| formula | case | functional | remark | energy of the final state relative to the neutral dangling bond alone, H2 in the gas and an electron at the conduction edge of 4H-SiC [eV] |
|---|---|---|---|---|
| •C≡Si_3 centre near the polar-face 4H-SiC/SiO2 interface | 0.8 Å into the 4H-SiC from interface 2, the C face, (000-1), of 4H-SiC against SiO2, total charge -1, reaction: C-H + H in a bond of the channel → bare C + H2 | r2SCAN | one path at one site in one model; the bonds that change differ from those named; an end point may not be fully relaxed; the path dips below its end; the same calculation in HSE06 missed its lab check | -1.15 |